Computed values

| Compound | Space group | Case | Functional | Remark | Result |
|---|---|---|---|---|---|
| O vacancy plus N close to the interface between amorphous Al<sub>2</sub>O<sub>3</sub> and a WSe<sub>2</sub> monolayer | - | 1.7 Å into the amorphous Al2O3 from interface 1 | TASK | one site in one model; shallow levels aren't counted | lowest-energy charge state throughout the monolayer WSe<sub>2</sub> gap -1 e |
| adsorbed molybdenum cluster of 2 atoms on clean IrO<sub>2</sub>(110) | - | lowest form found, unreacted with the surface | r2SCAN+rVV10 | this method missed its lab check; may include a change of the surface itself; rests on an intact structure that is metastable against reacting with the surface; the thin slab distorts | energy gain per atom on clustering of isolated adatoms (positive if clustering is favourable) 0.38 eV; adatom detachment energy (one atom, final state an isolated adatom) 0.75 eV; E/atom above the bulk metal 0.54 eV; E<sub>b</sub>/n relative to isolated gas-phase atoms (positive = bound) 5.45 eV |
| interstitial hydrogen in amorphous indium silicon zinc oxide (In:Si:Zn = 3:1:2) | - | charge -1, with H bonded to In at 1.85 Å, In at 2.27 Å, and 2.66 Å from the nearest O | r²SCAN | a learned potential made the glass; this method's wavenumbers just missed their lab check | highest-frequency H vibrational mode (harmonic) 1298 cm^-1; net charge on H by Bader partitioning -0.44 e |
| ordered inverse spinel zinc orthostannate | P4<sub>1</sub>22, no. 91 | Zn-site Ta (TaZn), on the 4a site with 6 O neighbours at a mean 2.13 Å | r2SCAN with HSE06 band edges + a polaron self-interaction correction | a lower state may be missing; spin-orbit coupling matters here, and is left out; less sure for a partly filled d or f shell; an unsure finite-size correction; the host's gap may be too narrow | (3+/2+) charge transition level above the VBM 2.60 eV; (3+/2+) charge transition level below the CBM 0.67 eV |
| cubic zirconium carbide | Fm-3m, no. 225 | Au in an interstitial position (Au<sub>i</sub>) | r²SCAN | not checked against measurements; it pushes an atom of C off its site | solution energy of Au relative to bulk Au 6.50 eV |
| triclinic ordered GeSe<sub>0.25</sub>S<sub>0.75</sub> | P-1, no. 2 | Ge-site Nb (NbGe), an ordered alloy, on the 2i site with 3 S neighbours at a mean 2.44 Å | DD-RSH-CAM | unreliable, as a larger cell changes the relaxation energy greatly | relaxation energy E<sub>rel</sub> (electron capture, initial charge +1) 0.42 eV; avg. phonon energy (e⁻ capture at q = +1) 19 meV |
| m-hafnia | - | complex of O-site S and Hf-site Sc (SO–ScHf), charge +1, on the O site with 3 Hf at 2.04 to 2.14 Å | r²SCAN | - | net Bader charge of one oxygen atom located 1.9 Å from the centre of the defect -1.19 e; net Bader charge of one oxygen atom located 2.3 Å from the centre of the defect -1.36 e; net Bader charge of one oxygen atom located 2.4 Å from the centre of the defect -1.30 e; net Bader charge of one oxygen atom located 2.6 Å from the centre of the defect -1.35 e; net Bader charge of one hafnium atom located 2.9 Å from the centre of the defect 2.61 e; net Bader charge of one hafnium atom located 3.0 Å from the centre of the defect 2.56 e |
| ordered Hf<sub>0.5</sub>Zr<sub>0.5</sub>O<sub>2</sub> | Pc, no. 7 | complex of O-site F and O-site F (FO–FO), polar orthorhombic phase, Hf and Zr in alternate (001) planes, charge +1, spin 1/2, on the O site with 1 Hf and 2 Zr at a mean 2.11 Å and the O site with 2 Hf and 1 Zr at a mean 2.11 Å, about C1 symmetry, nucleus: Zr with 5 O at 2.13 to 2.22 Å and 2 F at 2.18 to 2.33 Å, with the most spin | DD-PBE0 on HSE06 geometries | not checked against measurements; this charge is never the stable one; the sign means little, as η is near 1 | C<sub>Q</sub>(⁹¹Zr) 47.6 MHz |
| amorphous oxide of In and Zn in the atomic ratio 1:2 | - | O atom (bonded to 1 In and 3 Zn; 2.96 Å from the defect) at an O vacancy (charge 0; the missing O was bonded to 2 In and 2 Zn; nearest metals In at 1.8 Å, Zn at 1.8 Å, Zn at 2.5 Å, In at 2.7 Å and Zn at 3.1 Å) | r²SCAN | such values missed their lab check; a learned potential made the glass | nuclear quadrupole coupling constant C_Q of ¹⁷O -3.54 MHz; η<sub>Q</sub> 0.43 |
| amorphous oxide of In and Zn in the atomic ratio 2:1 | - | O atom (bonded to 1 In and 3 Zn at 1.89 to 2.14 Å), defect-free, quenched sample 6 | r2SCAN with semicore states | such values missed their lab check; a learned potential made the glass | nuclear quadrupole coupling constant C_Q of ¹⁷O 2.09 MHz |
| corundum (aluminum oxide) | - | Ir in an interstitial position (Ir<sub>i</sub>), charge +2, spin 1/2, about Ci symmetry, nucleus: Al with 6 O at 1.78 to 2.15 Å, 2.29 Å from the atom with the most spin, mean of 2 alike | HSE | the isotropic part lacks core polarization | smallest-magnitude principal value of the ²⁷Al hyperfine tensor -9.01 MHz; intermediate-magnitude principal value of the ²⁷Al hyperfine tensor -11.5 MHz; largest-magnitude principal component of A(²⁷Al) -11.6 MHz |
| beta-silicon nitride | P6<sub>3</sub>/m, no. 176 | complex of Si-site Hf and O in an interstitial position (Hf<sub>Si</sub>–O<sub>i</sub>), charge -1, spin 1/2, about C1 symmetry, nucleus: Si with 4 N at 1.70 to 1.74 Å, 2.98 Å from the atom with the most spin | DD-PBE0 on HSE06 geometries | this charge is never the stable one; the isotropic part lacks core polarization | Si-29 contact hyperfine constant 16.4 MHz; anisotropic part b of the silicon-29 hyperfine interaction (where A∥ = a + 2b) -0.91 MHz |
| GaP (F-43m) with C on 1.56% of the P sites (3.9×10²⁰ cm⁻³) | - | periodic array of neutral dopants, at the undoped r2SCAN lattice, no spin-orbit coupling | r²SCAN | not checked against measurements | zone-folding-corrected Fermi velocity ratio v<sub>F</sub>(doped)/v<sub>F</sub>(undoped band) 0.98; fraction of spectral weight remaining in the unfolded band at the Fermi surface (FS) 99 %; C contribution to the band at the Fermi level 1.3 %; fraction of the band on the replaced host atom prior to doping, at the Fermi surface 1.1 % |
| individual Sn adatom on the (2×1) reconstruction of Si(100) with all dimer atoms singly H-terminated | - | - | HSE06+D3(BJ)//r2SCAN+rVV10 | the same calculation in r2SCAN+rVV10 missed its lab check on metal adatoms | adatom adsorption energy E<sub>ads</sub> (gas-phase atom as zero, negative if bound) -2.341 eV |
| monoclinic Al<sub>7</sub>BN<sub>8</sub> | Cm, no. 8 | B-site Ce (CeB), an ordered alloy | r2SCAN with HSE06 band edges | not checked against measurements | ZPL energy for hole capture by the 0 charge state 2.58 eV; lattice relaxation energy for hole capture by the 0 charge state 0.61 eV; avg. phonon energy (h⁺ capture at q = 0) 81 meV; Huang–Rhys factor S (lower bound, hole capture, q = 0) 7.5; classical activation energy for non-radiative capture of a hole by the defect with charge 0 1.60 eV; PL FWHM (300 K, hole capture, initial charge 0) 0.55 eV |
| cubic hafnium nitride | Fm-3m, no. 225 | Pd diffusion by exchange with a vacancy, on N's site, paired with a vacancy of N, rich limits set by the pure elements or spontaneous vacancies, ignoring other compounds | RPBE on r2SCAN geometries | the same calculation in r2SCAN missed its lab check; diffusion in real samples may be far faster | activation energy of diffusion with equilibrium vacancies, Hf-rich 2.99 eV; activation energy of diffusion with equilibrium vacancies, N-rich 3.75 eV |
| amorphous In-Ga-Zn-O (In:Ga:Zn = 1:1:2) | - | In atom (bonded to 4 O; 3.74 Å from the defect) at an O vacancy (charge +2; the missing O was bonded to 2 Ga and 1 Zn; nearest metals Zn at 2.6 Å, Ga at 2.9 Å, Ga at 3.0 Å, Zn at 3.1 Å and Zn at 3.2 Å) | r²SCAN | not checked against measurements; a learned potential made the glass; includes a lasting rearrangement of the glass; without the cell's charged background, about 0.2 eV higher per unit of positive charge; with the core hole its sign may differ | initial-state indium 1s core-electron binding energy minus its mean value in the film without defects 0.56 eV; initial-state ΔBE(In 1s) vs. the same atom without the defect 0.12 eV |
| amorphous oxide of In and Ga in the atomic ratio 1:5 | - | O atom (bonded to 1 In and 2 Ga; 3.34 Å from the defect) at interstitial H (charge +1; as a hydroxyl; nearest metals Ga at 2.3 Å, In at 2.4 Å, Ga at 2.5 Å, In at 2.7 Å and Ga at 2.8 Å) | r²SCAN | such values missed their lab check; a learned potential made the glass | nuclear quadrupole coupling constant C_Q of ¹⁷O 3.91 MHz; η<sub>Q</sub> 0.09 |
| Cu(100) slab, initially bare, with S surface coverage of 1.0 atoms per square nanometre | - | 1.01 nm² cell | rev-vdW-DF2//r2SCAN+rVV10 | r2SCAN+rVV10 missed its lab check on level shifts | work function 4.92 eV; change in surface work function compared with the surface before modification 0.17 eV |
| substitutional magnesium (Mg_Ga) with additional hydrogen near the a-HfO<sub>2</sub>/a-InGaZnO<sub>4</sub> heterointerface | - | 3.1 Å into the amorphous InGaZnO4 from interface 1 | HISS | one site in one model; its depth differs with its charge; not checked against measurements | energy of reaction for passivation, atoms referenced to H<sub>2</sub> molecules, Fermi energy at midgap of a-InGaZnO<sub>4</sub> (negative = exothermic) -2.72 eV |
| amorphous oxide of Ga and Zn in the atomic ratio 5:1 | - | O atom (neighbours Ga at 1.82 Å (which has 4 O), Ga at 1.92 Å (5 O), Ga at 1.98 Å (5 O)), defect-free, quenched sample 6, 1 eV broadening, energy scale calibrated to ZnO's measured peak | LAK with a full core hole on r2SCAN geometries | such values missed their lab check; a learned potential made the glass | oxygen K-edge XAS onset (0.25 Mb cross-section threshold) 532.58 eV; centroid energy of the O K-edge absorption spectrum between 528 and 548 eV 538.78 eV; O K-edge XAS peak position (1st of 3 peaks) 534.3 eV; O K-edge absorption peak energy (2nd of 3 peaks) 539.6 eV; energy of the 3rd of 3 peaks in the O K-edge XAS spectrum 542.9 eV |
| gallium phosphide | - | complex of a P vacancy defect and H in an interstitial position (Vac<sub>P</sub>–H<sub>i</sub>), charge -1, spin 1/2, about Cs symmetry, nucleus: Ga with 4 P at 2.36 to 2.37 Å, 3.96 Å from the atom with the most spin, mean of 2 alike | HSE | the isotropic part lacks core polarization | smallest-magnitude principal value of the ⁶⁹Ga hyperfine tensor 92.2 MHz; gallium-69 hyperfine parameter along the principal axis of second-strongest coupling 93.8 MHz; ⁶⁹Ga A-tensor eigenvalue of largest magnitude 108 MHz |
| orthorhombic yttrium fluoride | Pnma, no. 62 | Ar in an interstitial position (Ar<sub>i</sub>) | DD-RSH-CAM | the carriers may be the host's own; a lower state may be missing; a charge may not be stable; the host's gap may be too wide; this method missed its lab check | (0/2-) charge transition level above the VBM 11.49 eV; (0/2-) charge transition level below the CBM 2.03 eV; (2-/4-) charge transition level above the VBM 12.27 eV; (2-/4-) charge transition level below the CBM 1.25 eV |
| Nb(110) slab, initially bare, with O surface coverage of 9.8 atoms per square nanometre | - | reaction H2O(g) → O(surface) + H2(g), 0.92 nm² cell | RPBE//r2SCAN+rVV10 | r2SCAN+rVV10 missed its lab check | mean reaction energy between zero coverage and this coverage -1.85 eV |
| Rh | Fm-3m | randomly placed Hf atoms on Rh sites, 12.0 per 100 lattice sites, atoms at rest, averaged over directions | PBEsol + Kubo-Greenwood | - | ρ<sub>res</sub> 38.3 micro-ohm cm; ρ<sub>res</sub>/c (c = defect concentration) 3.2 μΩ cm per % of sites |
| aqueous cleavage of the Ga-O bond of Ga(OH)2(H2O)-OSn(OH)3 (a cluster model of an oxide of In, Ga, Zn or Sn, such as IGZO or ITO) by HF2⁻ | - | 3 further explicit waters, etchant at 1 mol/L, a path on which the metal first binds the new group | PBE0-D3(BJ)/SMD//B3LYP-D4 | this method missed its lab check; includes the metal's uptake of water; the metal may hold too few waters; forms with a further bridge, which can be much lower, were left out | ΔG for forming the first intermediate, with the bond unbroken and a new non-water ligand on the metal, from the separate reactants at 25 °C -63.2 kJ mol⁻¹; Gibbs free energy of TS2 (Ga–F bond formation with H transfer) relative to the separated reactants at 25 °C -67.8 kJ mol⁻¹; second-intermediate free energy referenced to the free reactants (bond not yet broken, entering group other than water bonded to the metal, 25 °C) -86.7 kJ mol⁻¹; Gibbs free energy change from the isolated reactants to transition state 3 (gallium–oxygen bond scission) at 25 °C -59.2 kJ mol⁻¹ |
| C-type yttria | - | Y-site Bi (BiY), charge -3, spin 1/2, on the Y site with 6 O at a mean 2.28 Å, about C1 symmetry, nucleus: O with 3 Y at 2.13 to 2.25 Å, 2.85 Å from the atom with the most spin | DD-PBE0 on HSE06 geometries | this charge is never the stable one | ¹⁷O isotropic hyperfine coupling constant -49.1 MHz; anisotropic ¹⁷O hyperfine coupling constant b (A∥ = a + 2b) -10.3 MHz; ¹⁷O quadrupolar coupling constant C<sub>Q</sub> -1.31 MHz; Voronoi spin population of the atom 0.083 electrons |
| Mn in place of Si at the coincidence-lattice heterointerface of C54 TiSi<sub>2</sub>(001) and Ta-terminated WC-type TaN(0001) | - | one solute atom per 1.38 nm², matched at 7:19 surface cells, rotated by 4.2°, TaN strained by -1.2% and -1.8%, with a the shortest axis and c the longest | r²SCAN | this method missed its lab check; an idealized interface, with no sites tried inside the TaN; may depend strongly on the coverage; the host has moments that may be an artifact; the conductor would break within itself first | change in Griffith work of interfacial separation per solute atom (Rice-Wang, negative if embrittling), solute on the TaN fracture surface 0.60 eV; change in work of separation per unit area, solute on the TaN fracture surface 0.07 J/m2 |
| initially bare Mo(100), then modified (added Cl: 10.1 per nm²) | - | recoil ejection of Cl from the surface, kick along the outward normal to the Cl atom, which has 2 Cl-Mo bonds to the surface and is outermost, 0.79 nm² cell at 0 K, one trajectory after a recoil of 3.985 eV | r2SCAN molecular dynamics | - | normal kinetic energy of the Cl atom at 13.12 fs 3.14 eV; normal kinetic energy of the Cl atom at 24.69 fs 2.31 eV; normal kinetic energy of the Cl atom at 41.26 fs 1.54 eV; normal kinetic energy of the Cl atom at 57.94 fs 1.09 eV; normal kinetic energy of the Cl atom at 81.78 fs 0.80 eV |
| ZrO<sub>2</sub> (orthorhombic, Pca21, polar) with 3.12% of the anions replaced by N and 3.12% by Cl | - | stress-free, Zr32O60N2Cl2 cell, uniform polarization reversal through the tetragonal structure | GGA-PBEsol | not checked against measurements | polarisation switching barrier 73.1 meV per formula unit; energy difference between the reversed and initial states at fixed dopant positions 7.6 meV per formula unit; half of the polarisation reversal 2P_s along the c-axis 52.2 μC cm⁻² |
| adsorbed SiHCl<sub>2</sub> on Si-terminated NbSi<sub>2</sub>(10-12) carrying 16.3 pre-adsorbed F per nm² | - | 1.53 nm² cell | optB88-vdW//rev-vdW-DF2 | the same calculation in rev-vdW-DF2 missed its lab check on clean surfaces; the surface itself rearranges; the layer rearranges into a higher form than its reference, and a lower one may exist; an adsorbed state may be short-lived; the layer has a lower arrangement that the search missed; may include a further rebuilding of the surface | E<sub>f</sub> [HCl(g)/SiH<sub>4</sub>(g)/H<sub>2</sub>(g) reference] -0.84 eV; ΔΔE_ads vs. clean surface (positive = weaker binding) 1.66 eV |
| amorphous oxide of In and Zn in the atomic ratio 1:1 | - | O atom (neighbours Zn at 1.92 Å (which has 4 O), Zn at 2.00 Å (5 O), In at 2.09 Å (5 O), Zn at 2.16 Å (6 O)), defect-free, quenched sample 6, 1 eV broadening, energy scale calibrated to ZnO's measured peak | r2SCAN with half a core hole | such values missed their lab check; a learned potential made the glass | oxygen K-edge XAS onset (0.25 Mb cross-section threshold) 531.96 eV; centroid energy of the O K-edge absorption spectrum between 528 and 548 eV 538.59 eV; O K-edge XAS peak position (1st of 2 peaks) 535.2 eV; O K-edge absorption peak energy (2nd of 2 peaks) 537.6 eV |